Computed values

SrGa$_{2}$As$_{2}$O [R3m] was studied in r2SCANh, where its high-frequency dielectric constant equals 7.64, its wavenumber of the lowest optical phonon at the Γ point equals 65 cm-1 and its ω$_{max}$(Γ) with LO–TO splitting equals 659 cm-1.

Pb4La4Ti7O24 [P3] was studied in r2SCANh, where its high-frequency dielectric constant equals 5.96, its wavenumber of the lowest optical phonon at the Γ point equals -88 cm-1 and its ω$_{max}$(Γ) with LO–TO splitting equals 805 cm-1.

Within HSEsol, BaIn4Se7 [Pc] is found to have a high-frequency dielectric constant of 6.01, a wavenumber of the lowest optical phonon at the Γ point of 23 cm-1 and an ω$_{max}$(Γ) with LO–TO splitting of 254 cm-1.

Within r²SCAN, LiAg2SbSeS3 [Pmn21] is found to have a high-frequency dielectric constant of 6.56, a wavenumber of the lowest optical phonon at the Γ point of 27 cm-1 and an ω$_{max}$(Γ) with LO–TO splitting of 379 cm-1.

Within r2SCAN0, yttrium tungstate [Pba2] is found to have a high-frequency dielectric constant of 2.88.

K$_{2}$NaSbSeS$_{3}$ [Cm] was studied in r²SCAN, where its high-frequency dielectric constant equals 4.14.

MgVO$_{3}$ [Pnma] was studied in HSE06, on the structure from r2SCAN+U, where its high-frequency dielectric constant equals 5.68.

NaScTi$_{2}$O$_{6}$ [R$\bar{3}$] was studied in PBE0, where its high-frequency dielectric constant equals 3.52 and its ω$_{max}$(Γ) with LO–TO splitting equals 793 cm-1.

ScNb$_{3}$O$_{6}$ [P6$_{3}$22] was studied in r²SCAN, where its high-frequency dielectric constant equals 9.30, its wavenumber of the lowest optical phonon at the Γ point equals 85 cm-1 and its ω$_{max}$(Γ) with LO–TO splitting equals 718 cm-1.

Within HSE06+D3, BiSbOSe2 [C2/m] is found to have a high-frequency dielectric constant of 10.61, a wavenumber of the lowest optical phonon at the Γ point of 42 cm-1, an ω$_{max}$(Γ) with LO–TO splitting of 641 cm-1 and an in-plane birefringence Δn of 0.397.

Within r²SCAN, wurtzite beryllium telluride [P6$_{3}$mc] is found to have a high-frequency dielectric constant of 6.83, a wavenumber of the lowest optical phonon at the Γ point of 70 cm-1 and an ω$_{max}$(Γ) with LO–TO splitting of 501 cm-1. Experimentally, BeTe (zinc blende, F-43m) has an electronic permittivity of 7 (298 K, infrared reflection).

Within r²SCAN, CaCu$_{2}$SnGeTe$_{4}$ [R3m] is found to have a high-frequency dielectric constant of 20.51.

HfTi$_{2}$O$_{6}$ [Pbcn] was studied in HSE06, where its high-frequency dielectric constant equals 5.24, its wavenumber of the lowest optical phonon at the Γ point equals 69 cm-1 and its ω$_{max}$(Γ) with LO–TO splitting equals 900 cm-1.

CdZn2TeIBr3 [Imm2] was studied in r²SCAN, where its high-frequency dielectric constant equals 4.13, its wavenumber of the lowest optical phonon at the Γ point equals 16 cm-1 and its ω$_{max}$(Γ) with LO–TO splitting equals 215 cm-1.

Within r²SCAN, bromellite (beryllium oxide) is found to have a high-frequency dielectric constant of 2.95, a wavenumber of the lowest optical phonon at the Γ point of 340 cm-1 and an ω$_{max}$(Γ) with LO–TO splitting of 1112 cm-1. When it is measured, the electronic permittivity is 3 (wurtzite).

NaCaBr5 [Pnma] was studied in HSEsol, where its high-frequency dielectric constant equals 3.59, its wavenumber of the lowest optical phonon at the Γ point equals 16 cm-1 and its ω$_{max}$(Γ) with LO–TO splitting equals 252 cm-1.

sodium iron phosphate [P2$_{1}$/c] was studied in HSE06, on the structure from r2SCAN+U, where its high-frequency dielectric constant equals 2.42.

Within HSE06+D3, platinum diselenide [R$\bar{3}$m] is found to have a high-frequency dielectric constant of 11.94, a wavenumber of the lowest optical phonon at the Γ point of 192 cm-1 and an ω$_{max}$(Γ) with LO–TO splitting of 245 cm-1.

Within r2SCANh, bismuth oxide [Pnma] is found to have a high-frequency dielectric constant of 5.43, a wavenumber of the lowest optical phonon at the Γ point of 12 cm-1 and an ω$_{max}$(Γ) with LO–TO splitting of 607 cm-1.

Within r²SCAN, ordered Hf$_{0.5}$Ti$_{0.5}$O$_{2}$ [P2/c] is found to have a high-frequency dielectric constant of 5.39, a wavenumber of the lowest optical phonon at the Γ point of 96 cm-1, an ω$_{max}$(Γ) with LO–TO splitting of 817 cm-1, a lowest IR-active phonon frequency of 96 cm-1 and a Δn(0) of 2.71.

lithium azide [C2/m] was studied in r2SCANh, where its high-frequency dielectric constant equals 2.73, its wavenumber of the lowest optical phonon at the Γ point equals 114 cm-1 and its ω$_{max}$(Γ) with LO–TO splitting equals 2339 cm-1.

LaScNb$_{6}$O$_{12}$ [P$\bar{3}$1m] was studied in r2SCANh, where its high-frequency dielectric constant equals 8.43, its wavenumber of the lowest optical phonon at the Γ point equals 75 cm-1 and its ω$_{max}$(Γ) with LO–TO splitting equals 731 cm-1.

Within r²SCAN, BiGaO$_{3}$ [Pc] is found to have a high-frequency dielectric constant of 5.04, a wavenumber of the lowest optical phonon at the Γ point of 54 cm-1, an ω$_{max}$(Γ) with LO–TO splitting of 721 cm-1 and a mean wavenumber of the polar vibrational modes of 89 cm-1.

CaTi$_{3}$O$_{7}$ [C2/c] was studied in r2SCANh, where its high-frequency dielectric constant equals 5.21, its wavenumber of the lowest optical phonon at the Γ point equals -122 cm-1 and its ω$_{max}$(Γ) with LO–TO splitting equals 883 cm-1.

Within r²SCAN, scandium arsenate [Cmcm] is found to have a high-frequency dielectric constant of 3.46, a wavenumber of the lowest optical phonon at the Γ point of 127 cm-1 and an ω$_{max}$(Γ) with LO–TO splitting of 977 cm-1.

Rb$_{6}$BaSnNb$_{6}$O$_{21}$ [R3] was studied in r²SCAN, where its high-frequency dielectric constant equals 4.88, its wavenumber of the lowest optical phonon at the Γ point equals 106 cm-1, its ω$_{max}$(Γ) with LO–TO splitting equals 831 cm-1 and its mean wavenumber of the polar vibrational modes equals 205 cm-1.

Within HSE06, SrZnTaN$_{3}$ [Cc] is found to have a high-frequency dielectric constant of 5.23, a wavenumber of the lowest optical phonon at the Γ point of 102 cm-1 and an ω$_{max}$(Γ) with LO–TO splitting of 895 cm-1.

CuVMoO$_{6}$ [C2] was studied in PBEsol+U, where its high-frequency dielectric constant equals 10.46, its lowest optical phonon frequency equals 73 cm-1, its ω$_{max}$(Γ) with LO–TO splitting equals 974 cm-1, its largest principal Born effective charge of Mo equals 10.09 e and its refractive index for light polarised along the slowest principal axis equals 3.59.

Within r²SCAN, ordered Na$_{0.25}$Li$_{1.75}$ZnSeS [P3m1] is found to have a high-frequency dielectric constant of 4.98, a wavenumber of the lowest optical phonon at the Γ point of 64 cm-1, an ω$_{max}$(Γ) with LO–TO splitting of 455 cm-1 and a mean wavenumber of the polar vibrational modes of 178 cm-1.

Within HSE06, on the structure from r2SCAN, Ti$_{2}$RuO$_{6}$ [P4$_{2}$/mnm] is found to have a high-frequency dielectric constant of 7.07.

LuMgHgAuS4 [P2/m] was studied in HSEsol, where its high-frequency dielectric constant equals 5.41, its wavenumber of the lowest optical phonon at the Γ point equals 21 cm-1 and its ω$_{max}$(Γ) with LO–TO splitting equals 426 cm-1.

Within HSE06+D3, Cu$_{2}$ZnSiTe$_{4}$ [I$\bar{4}$2m] is found to have a high-frequency dielectric constant of 9.01, a wavenumber of the lowest optical phonon at the Γ point of 52 cm-1 and an ω$_{max}$(Γ) with LO–TO splitting of 391 cm-1.